{"compound": "scandium orthoaluminate", "space_group": "P6₃/mmc, No. 194", "method": "a fit to the RPA's screening (on r²SCAN's bands)", "inverse range of the screening [Å⁻¹]": 1.46}